Simulation summary

optB88-vdW//rev-vdW-DF2 gives the reaction HI* → H* + I* on Al/Ni-terminated NiAl(110) (remark: the same calculation in rev-vdW-DF2 missed its lab check; no saddle, as the path falls straight to the products) an E<sub>max</sub>(proposed path) − E(adsorbed reactant) of 0.01 eV and an energy of the highest point on the proposed path relative to the gas-phase reactant of -0.39 eV. HISS gives a threefold-coordinated Si atom with one dangling bond and three O neighbours, near the interface between SiO<sub>2</sub> and Si<sub>0.75</sub>Ge<sub>0.25</sub>(001) strained to the Si lattice (3.6 Å into the amorphous SiO2 from interface 2, total charge 0, reaction: Si-H + HF → Si-F + H2) (remark: one path at one site in one model; the products have a lower arrangement; not checked against measurements) a product-state energy referenced to the isolated neutral passivated defect and gaseous HF of -1.26 eV.